At the RPBE level, the (10-10) surface plane of RuNi3Sc2 [P6_3/mmc] shows an E_ads(H) from RPBE of -0.79 eV.